Calculated properties

| formula | space group | case | theory | remark | result |
|---|---|---|---|---|---|
| Aurivillius-phase strontium bismuth tantalate | #36 | carbon-on-oxygen substitution ($\mathrm{C_{O}}$), site 8b, first shell 1 × Ta at 1.89 Å on average, in the dopant's best-case growth limit, with C at -0.5 eV and O at -2.25 eV versus their elemental reference phases | r²SCAN with HSE06 band edges | not checked against measurements | formation energy at the VBM for charge state +2 -0.39 eV; formation energy at the VBM for charge state -1 8.25 eV |
| interstitial F near the interface of amorphous Al2O3 on amorphous InGaZn4O7 | - | 5.3 Å into the amorphous Al2O3 from interface 1, bonded to 2 Al at charge +1, bonded to 1 Al at charge -1, Fermi level at the VBM of amorphous InGaZn4O7, against F2 molecules | HISS | one site in one model; its depth differs with its charge; not checked against measurements | defect formation energy in charge state -1 0.58 eV |
| OOH adsorbed at Ru(0001) with 1.9 nm⁻² of pre-adsorbed chd | - | 1.59 nm² cell, chd: 1,3-cyclohexadiene | rev-vdW-DF2 | this method missed its lab check on clean surfaces; an adsorbed state may be short-lived; a bond is so stretched that an adsorbate may be little more than its pieces; includes a transfer of charge that depends on the cell, and is probably overstated; the clean surface was searched harder than the layer; the clean surface's cell may differ in width | ΔΔE_ads vs. clean surface (positive = weaker binding) 0.19 eV |
| gas-phase redistribution reaction SiH$_2$(CH$_3$)$_2$ + SiH$_4$ → 2 SiH$_3$CH$_3$ | - | - | transition-state theory with Eckart tunneling on PW6B95-D3(BJ)//ωB97X-D3(BJ) | not checked against measurements | log₁₀[k$_∞$(100 °C)/(cm³ molec⁻¹ s⁻¹)] -52.7; log₁₀[k$_∞$(200 °C)/(cm³ molec⁻¹ s⁻¹)] -44.4; log₁₀[k$_∞$(300 °C)/(cm³ molec⁻¹ s⁻¹)] -38.9; log₁₀[k$_∞$(400 °C)/(cm³ molec⁻¹ s⁻¹)] -35.1 |
| monoclinic HfO2 | P21/c | Si on Hf's site next to a vacancy of O, on the O site with 3 Hf neighbours at a mean 2.08 Å, net spin 1 μB at charge +1 and 0 μB at charge 0, in a metastable form at charge 0 | DD-r²SCAN | one charge is never the lowest (negative U) | (+/0) thermodynamic transition level above the valence band edge 5.12 eV; (+/0) thermodynamic transition level below the conduction band edge 1.46 eV |
| indium gallium oxide (amorphous, 1 In per 5 Ga) | - | O atom (neighbours Ga at 1.83 Å (which has 4 O), Ga at 1.95 Å (5 O), In at 2.07 Å (4 O); 2.74 Å from the defect) at an O vacancy (charge +2; the missing O was bonded to 1 In and 2 Ga; nearest metals Ga at 2.2 Å, Ga at 2.4 Å, Ga at 2.8 Å, Ga at 2.8 Å and In at 2.9 Å), smeared by 1 eV, energy axis anchored to the peak position measured for ZnO | LAK with a full core hole on r²SCAN geometries | not checked against measurements; a learned potential made the glass | O K-edge absorption cross section at the 1st of 5 peaks 0.94 Mb; σ$_{peak}$ (O K-edge, 2nd of 5 peaks) 0.99 Mb; O K-edge NEXAFS cross section at the 3rd of 5 maxima 0.69 Mb; O K-edge XAS intensity at the top of peak 4 of 5 (as a cross section) 0.40 Mb; O K-edge XAS intensity at the top of peak 5 of 5 (as a cross section) 0.47 Mb |
| gas-phase dissociative electron attachment e⁻ + HiPr-fmd → (CH3)2CHNHCHNC(CH3)2 + H⁻ | - | parent molecule: N,N'-diisopropylformamidine | CCSD(T)//ωB97X-D3(BJ) | not checked against measurements | thermochemical threshold at 0 K 2.97 eV |
| gaseous BMe2(Me-amd)⁺ | - | doublet, cation of: (N,N'-dimethylacetamidinato)dimethylborane | ωB97X-D3(BJ) | - | zero-point energy 5.706 eV |
| bond scission in SiH$_3$Cl* yielding SiH$_3$* + Cl* on Si-terminated TaSi$_2$(10$\bar{1}$2) after adsorption of an additional 11.8 Si atoms nm⁻² | - | simulation cell of 1.53 nm² in the surface plane | harmonic transition-state theory on optB88-vdW//rev-vdW-DF2 | the same calculation in rev-vdW-DF2 missed its lab check on clean surfaces' barriers | log10 of the forward rate constant in s⁻¹ at 200 °C 6.4; log10 of the forward rate constant in s⁻¹ at 300 °C 7.3; log10 of the forward rate constant in s⁻¹ at 400 °C 8.0; common logarithm of the rate constant of the back reaction in s⁻¹ per site, at 300 °C and unit coverages -2.0; log10 γ at 300 °C, γ = reaction probability per gas-surface collision -3.9 |
| amorphous In-Ga-Zn oxide (In:Ga:Zn = 4:1:1) | - | O atom (bonded to 4 In; 3.00 Å from the defect) at interstitial H (charge -1; as H on metal; nearest metals In at 1.8 Å, In at 3.1 Å, In at 3.4 Å, In at 3.5 Å and In at 3.5 Å) | HSE06 on r²SCAN geometries | such values missed their lab check; a learned potential made the glass; usually not the lowest form at this charge | ¹⁷O QCC (C_Q) 1.43 MHz |
| bare Mo(110) | - | band of the C-C stretch of CH bonded to two C and Co (the lower in wavenumber of 2 such; one mode per cell) at the reacting site after the step CoCp(CO)2 → Co(C5H5)(CO)* + CO*, 1.1 nm² cell | DFT-PBEsol | such values missed their lab check in r2SCAN+rVV10; the product may have lower forms | harmonic frequency ω 1107 cm-1 |
| N(CH3)2 group transfer from adsorbed Al(N(CH3)2)Cl2 to the Al-terminated NiAl(100) surface leaving adsorbed AlCl2 | - | - | harmonic transition-state theory on r²SCAN+rVV10//rev-vdW-DF2 | the same calculation in rev-vdW-DF2 missed its lab check on barriers | log10 of the forward rate constant in s⁻¹ at 200 °C 3.4; log10 of the forward rate constant in s⁻¹ at 300 °C 5.3; log10 of the forward rate constant in s⁻¹ at 400 °C 6.5; common logarithm of the rate constant of the back reaction in s⁻¹ per site, at 300 °C and unit coverages 7.5; log10 γ at 300 °C, γ = reaction probability per gas-surface collision 0.0 |
| the reaction Ni(CH3NC(CH3)NCH2)* → Ni* + CH3NC(CH3)NCH2* on Al-terminated Ni2Al3(10-11) | - | - | rev-vdW-DF2 | this method missed its lab check; the saddle has no imaginary mode on a rigid slab | transition-state energy relative to the adsorbed reactant 0.67 eV |
| gaseous InH2(SMe) | - | name: dihydrido(methanethiolato)indium | G0W0@ωB97X-D3(BJ)//ωB97X-D3(BJ) | not checked against measurements | ionisation energy of occupied level 2, counted from the highest, degenerate levels grouped 9.8 eV; ionisation energy of occupied level 3, counted from the highest, degenerate levels grouped 10.9 eV; ionisation energy of occupied level 4, counted from the highest, degenerate levels grouped 12.4 eV; ionisation energy of occupied level 5, counted from the highest, degenerate levels grouped 14.1 eV; ionisation energy of occupied level 6, counted from the highest, degenerate levels grouped 14.9 eV; ionisation energy of occupied level 7, counted from the highest, degenerate levels grouped 15.2 eV |
| adsorbate-free Pt (111) facet | - | surface Pt atom (bonded to 9 Pt, and to In of the adsorbate; level with the adsorbate-free surface's top heavy atom; one of 3 alike) beside the adsorbed product of the step InMe3 → InMe2* + Me*, adsorbate coverage of 0.94 per nm² | r²SCAN ΔSCF on r²SCAN+rVV10 geometries | its lab check passed, but had no case like this; the program warned about the relaxation's electronic state; the product may have lower forms | Pt 4f7/2 core-level binding energy relative to E$_F$ (calibrated against one experimental peak) 70.87 eV; Pt 4f7/2 core-level shift with respect to the substrate line -0.19 eV; initial-state contribution to the Pt 4f7/2 core-level shift relative to the substrate peak -0.38 eV; final-state relaxation term in BE(Pt 4f7/2) − BE(substrate Pt 4f7/2) 0.19 eV |
| HfZrO4 | Pc | La on Hf's site next to Mg on Hf's site, polar orthorhombic phase, Hf and Zr in alternate (001) planes, charge 0, spin 1/2, about C1 symmetry, nucleus: Zr with 7 O at 2.05 to 2.27 Å, 2.09 Å from the atom with the most spin | DFT-HSE06 | a lower, rearranged state exists; the isotropic part is numerically unsure by about 3 MHz; the isotropic part lacks core polarization | ⁹¹Zr principal hyperfine coupling constant of smallest magnitude 13.8 MHz; ⁹¹Zr principal hyperfine coupling constant of intermediate magnitude 14.4 MHz; largest-magnitude principal value of the ⁹¹Zr hyperfine tensor 15.5 MHz |